Task: estimate the PBE+D3 result for NaSmP2S6 in P21/c, no. 14 (remark: 4f levels left out).
Answer: theoretical least direct gap 2.80 eV

Q: What does PBE+D3 give for LiGaS2 in Pna21?
A: The formation energy is -1.08 eV per atom.

Task: estimate the revPBE+D3 result for rock-salt rubidium iodide.
Answer: formation energy -1.53 eV per atom
In the lab, it shows a formation enthalpy of -328 kJ/mol, or -1.7 eV/atom (298 K).

Q: What does vdW-DF-cx give for AuCu3-type uranium trialuminide (remark: in its own antiferromagnetic order)?
A: The net magnetic moment is 0.00 μB per atom.

Task: estimate the vdW-DF3-opt2 result for CsBiGeS4 in P21/c, no. 14.
Answer: lattice constant a 6.554 Å, lattice constant b 6.819 Å, lattice constant c 18.949 Å and cell angle β 111.91 degrees

Q: What does r2SCAN+D4 give for rock-salt europium telluride (remark: the same as without the splitting, since it is a metal in r²SCAN+D4)?
A: The highest phonon at Γ with LO-TO splitting is 113 cm⁻¹.
In the lab, EuTe (phase not stated) shows a zone-centre LO phonon of 145 cm⁻¹ (1.8 K, resonant Raman scattering).

Q: What does HSEsol give for potassium sulfate (K2SO4) in Pnma, no. 62?
A: The theoretical band gap is 7.34 eV.

Task: estimate the RPBE result for erbium (Er) in P63/mmc, no. 194.
Answer: bulk modulus 41 GPa
Measurements on it find a bulk modulus of 44.9 GPa (piston-cylinder compression).